DFT results

We ran r2SCAN+U on Bi2CuPtO6 [P2_1/c] and found that its magnetic moment per atom is 0.00 μ_B/atom.
We ran r2SCAN on CaB2S3O13 [P21/m] and found that its C44 is 33.0 GPa, its C55 is 26.9 GPa, its C66 is 26.0 GPa, its C15 is 16.4 GPa, its C25 is 12.4 GPa and its C35 is 16.5 GPa.
When CsSBr2 [C2] is calculated with r2SCAN+rVV10, the average electron effective mass is 9.00 m_e.
When Mn2F7 [P-1] is calculated with r2SCAN+U+rVV10, the C44 is 11.5 GPa, the C55 is 13.8 GPa, the C66 is 6.2 GPa, the C14 is -2.1 GPa, the C15 is 7.3 GPa and the C16 is 4.4 GPa.
When Sc6PdSb2 [P-62m] is calculated with r2SCAN, the average Sc Bader charge is 1.31 e, the average Pd Bader charge is -3.30 e and the average Sb Bader charge is -2.27 e.
When Sc5Zr [P-62m] is calculated with r2SCAN, the C11 is 114 GPa, the C12 is 42.8 GPa, the C13 is 33.4 GPa, the C33 is 109 GPa and the C44 is 34.7 GPa.
We ran r2SCAN+rVV10 on Tl2U2SnTe6 [C2/m] and found that its abs(m_spin) on U (SOC) is 2.07 μ_B and its net spin magnetisation including spin-orbit coupling is 3.84 μB per formula unit.
We ran r2SCAN on Hf2RuGa2 [P4/mbm] and found that its total DOS at the Fermi energy calculated with SOC is 0.33 per eV per atom.
We ran r2SCAN on Pt2Cu5Au2 [C2/m] and found that its C44 is 63.8 GPa, its C55 is 71.0 GPa, its C66 is 79.2 GPa, its C15 is 3.6 GPa, its C25 is 2.7 GPa and its C35 is -0.2 GPa.
We ran r2SCAN+rVV10 on CrSb2S4Br [C2/m] and found that its magnetic moment per atom is 0.00 μ_B/atom.
We ran HSE06 on KSr2Cd2Sb3 [Pnma] and found that its calculated E_g^dir is 0.66 eV, its calculated E_g (with SOC) is 0.45 eV and its calculated direct gap E_g,dir with spin-orbit coupling included is 0.45 eV.
We ran r2SCAN+rVV10 on Cs3BaSr2Br9 [P-3m1] and found that its Sr–Br nearest-neighbor distance is 2.94 Å, its Ba–Br nearest-neighbor distance is 3.12 Å and its Cs–Br nearest-neighbor distance is 3.88 Å.
We ran r2SCAN on Ca3Zn2Ge3 [Cmcm] and found that its absorptive part of the interband relative permittivity at 3 eV is 20 and its absorptive part of the interband relative permittivity at 5 eV is 6.3.
We ran r2SCAN+U on Ba2UZrO6 [C2/m] and found that its a-axis electron effective mass is 1.4 m_e, its electron effective mass along the b axis is 3.3 m_e and its effective mass of electrons along the ab-plane normal is 36 m_e.
We ran r2SCAN on Pd6SnTe2 [I4mm] and found that its Pd 4d orbital occupancy per atom is 9.3, its occupied Pd 4d band center relative to the Fermi level is -3.11 eV, its Sn 5s orbital occupancy per atom is 1.4, its occupied Sn 5s band center relative to the Fermi level is -8.09 eV, its Sn 5p orbital occupancy per atom is 2.5 and its occupied Sn 5p band center relative to the Fermi level is -4.41 eV.
When Zr4Cr [I4/m] is calculated with r2SCAN, the calculated electronic band gap is 0.00 eV.